Calculated properties

Task: estimate the HSE06 at r2SCAN's lattice result for tungsten incorporated on the hafnium sublattice adjacent to interstitial hydrogen in HZO [Pc, #7] (polar orthorhombic polymorph, Hf/Zr ordered in alternate (001) layers, net charge -2, local symmetry C1).
Answer: bond length H-W (at the defect) 1.715 Å